Crystal  Symmetry  System  Method  Strain energy per atom [meV/atom]  Average in-plane normal stress (+ tensile, − compressive) [GPa]
tetragonal NiPtHf2Ge2  P-4m2  under biaxial strain of +1% in the (001) plane  DFT (PBE)  2.283  2.057